Simulation summary

When ordered Zr0.5Ti0.5Te2 (P2/m, No. 10) (+1.8% [010]/[100] shear strain) is calculated with HSE06+D3(BJ), the E_strained − E_unstrained is 0.904 meV atom⁻¹ and the shear component of the stress tensor is 0.594 GPa.
We ran r2SCAN on LaYO4 (P1, No. 1) (+1.5% equibiaxial strain in (010)) and found that its E_strained − E_unstrained is 3.649 meV atom⁻¹ and its average of the two in-plane principal stresses (tension taken as positive) is 2.701 GPa.
When 2H-SiC (P63mc) (-4.5% uniaxial strain along [0001], other dimensions held) is calculated with PBEsol, the E_strained − E_unstrained is 37.94 meV atom⁻¹ and the stress along the uniaxial loading direction (positive for tension) is -26.34 GPa.
We ran CHGNet 0.3.0 (machine-learned potential) on AlB3P4 (Cm) (-0.8% biaxial strain in the (010) plane) and found that its E_strained − E_unstrained is 1.020 meV atom⁻¹ and its average of the two in-plane principal stresses (tension taken as positive) is -1.371 GPa.
We ran PET-OMat-S (machine-learned potential) on MgC2 (P42/mnm, No. 136) (+0.5% equibiaxial strain in (001)) and found that its E_strained − E_unstrained is 0.443 meV atom⁻¹ and its average of the two in-plane principal stresses (tension taken as positive) is 1.089 GPa.
When RbO2Cl (Cmcm, No. 63) (+0.5% equibiaxial strain in (001)) is calculated with LDA, the E_strained − E_unstrained is 0.147 meV atom⁻¹ and the average of the two in-plane principal stresses (tension taken as positive) is 0.257 GPa.
We ran GFN1-xTB (tight binding) on HfIn3N4 (Pm-3m) (-0.8% biaxial strain in the (110) plane) and found that its E_strained − E_unstrained is 1.344 meV atom⁻¹ and its average of the two in-plane principal stresses (tension taken as positive) is -1.883 GPa.
When anhydrite (CaSO4) (Cmcm) (-0.8% uniaxial strain along [100]) is calculated with PBEsol, the E_strained − E_unstrained is 0.303 meV atom⁻¹ and the stress along the uniaxial loading direction (positive for tension) is -0.965 GPa.